According to GGA-PBEsol, a (11-20) film of NaAcTe2 (about 9 Å thick ({110} on the underlying cubic axes), with Bi for the outermost Ac) has an ionization potential of 5.06 eV.

According to LDA, the (10-10) surface of InPd2Ti (No. 194) (7.6 Å slab) (remark: doubtful: it includes the strain energy of another functional's geometry) has a surface energy of 2.05 J/m².

According to HSE, the (10-10) surface of SnCo3Ta2 (No. 194) (4.3 Å slab) has a theoretical band gap of 0.00 eV.

According to GGA-PBEsol, the (100) surface of CuIr2Sc3 (No. 65) (6.8 Å slab) has a surface energy of 1.69 J/m².

At the DD-RSH-CAM level, phenacite-type Ge3N4 shows a theoretical widest gap near the Fermi level of 4.491 eV and a theoretical gap between filled and empty levels of 4.491 eV.

According to vdW-DF-cx, ZrHfBa2F12 (No. 21) (remark: doubtful: it relaxed to a cell whose proportions differ from the given one's by over 8%) has a mean electron mass of 5.90 electron masses.

At the r2SCAN+D3(BJ) level, Rh substituting for Ir in Rb3IrO4 (I4/mmm) (1 in 4) shows a net spin moment of the cell of 8 μB and a largest spin moment on one atom of 0.932 μB.

At the r2SCAN+D3(BJ) level, the (100) surface of RuZr2Ge2 (No. 127) (6.4 Å slab) shows a surface energy of 2.32 J/m².

At the r2SCAN+rVV10 level, the (11-20) surface of CrLiSe2 (No. 166) (14.6 Å slab) shows a surface energy of 1.04 J/m².

According to DD-r2SCANH, a neutral interstitial O atom (O_{i}) in Al2Ga2InN5 (No. 44) (30-atom supercell) has a theoretical widest gap near the Fermi level of 3.654 eV and a theoretical gap between filled and empty levels of 3.654 eV.

At the LDA level, the (100) surface of ZnAu4Ge (No. 70) (9.4 Å slab) shows a work function of 4.76 eV.

According to HSE, a Fe dopant on a Bi site (Fe_{Bi}) in BiLa2O2 (No. 139) (20% Fe-doped) has a density of states within about 0.4 eV of the Fermi level of 0.133 states/eV per atom, a spin polarisation near the Fermi level of -1.41 %, a net spin moment of the cell of 2.186 μB and a largest spin moment on one atom of 3.332 μB.

According to HSE, a P dopant on an O site (P_{O}) (site 1 of 2) in Rh2O3(II)-type Fe2O3 (1-in-24 replacement) (remark: doubtful: the cells may be in different spin or electronic states, so their differences needn't come from the stated change) has a theoretical widest gap near the Fermi level of 1.112 eV and a theoretical gap between filled and empty levels of 1.112 eV. As measured, undoped Fe2O3 (α, R-3c) has a band gap of 2.2 eV (pure).

At the r2SCAN+D4 level, a 2D form of Sb2Se2S (remark: doubtful) shows an electron affinity of 4.36 eV.

According to r2SCAN+D3(BJ)-ATM, a neutral Al-on-As antisite (Al_{As}) (site 7 of 7) in Al5In3PAs7 (No. 8) (pure-element reservoirs, 48-atom supercell) (remark: doubtful: it includes the strain energy of another functional's geometry) has a defect formation energy of 4.00 eV.

At the r²SCAN level, Ti3Pb2O8 (No. 12) shows a hole mass (harmonic mean over directions) of 0.664 m_e.

According to HSE, the (110) surface of SnGe2 (No. 74) (11.9 Å film with H-terminated surfaces) has an ionization potential of 4.81 eV.

According to LDA, the (11-20) surface of CuAu3 (No. 166) (4.3 Å slab) (remark: doubtful: it includes the strain energy of another functional's geometry) has a surface energy of 1.91 J/m².

According to r2SCAN+SOC, a Bi dopant on a Si site (Bi_{Si}) (next to 1 Ir, 4 Ni and 4 Pd) in Ni2PdIrSi2 (No. 99) (1-in-8 replacement) has a density of states within about 0.4 eV of the Fermi level of 0.360 states/eV per atom.

According to GW (G0W0 from HSE06), LaSeS (Cm) has a theoretical band gap of 2.59 eV.

At the LDA level, Ga2S2Te (R-3m) shows an elastic constant C33 of 44.73 GPa, an elastic constant C44 of 8.85 GPa and a Poisson's ratio (Hill average) of 0.320.

According to HSE, the (010) surface of Al2O3 (No. 15) (11.5 Å slab) has a theoretical band gap of 5.30 eV. As measured, bulk Al2O3 (α (sapphire), R-3c) has a band gap of 8.8 eV.

According to r²SCAN, PbGe3STe3 (No. 8) (remark: doubtful: it relaxed to a cell whose proportions differ from the given one's by over 8%) has a volume of 28.3 Å³ per atom.

At the r²SCAN level, a neutral Cu vacancy (Vac_{Cu}) in CuPdV2 (No. 123) (pure-element reservoirs, 32-atom supercell) shows a defect formation energy of 1.93 eV.

According to AM05, Zr3PbSrO8 (No. 8) (remark: doubtful) has a hole mass (harmonic mean over directions) of 1.384 m_e.

According to GGA-PBEsol, a neutral O vacancy (V_{O}) (site 1 of 4) in ReW2O9 (No. 65) (pure-element reservoirs, 24-atom supercell) has a defect formation energy of 3.81 eV.

At the HSE level, La2NiN2 (I4/mmm) (remark: doubtful: the average over energy may be far from the value at the Fermi level itself, and can even change the other way) shows a density of states within about 0.4 eV of the Fermi level of 0.166 states/eV per atom.

According to GGA-PBEsol, the (0001) surface of rhombohedral Ni3Se2 (No. 155) (14.2 Å slab) has a density of states within about 0.2 eV of the Fermi level of 0.710 states/eV per atom.

At the GGA-PBEsol level, the (100) surface of BiMg8 (No. 139) (14.6 Å slab) shows a work function of 3.48 eV.

At the TM level, the (110) surface of GaRu2W (No. 123) (8.4 Å slab) (remark: doubtful: it includes the strain energy of another functional's geometry) shows a surface energy of 2.78 J/m².

At the HSE level, Fe substituting for Cr (site 1 of 2) in Cr4BiSe8 (R-3m) (1 in 8) shows a net spin moment of the cell of 24.87 μB and a largest spin moment on one atom of 3.821 μB.

At the PET-MAD-S 1.6 (machine-learned potential) level, the (11-20) surface of SnPb2SeTe2 (No. 156) (4.4 Å slab) shows a surface energy of 0.20 J/m².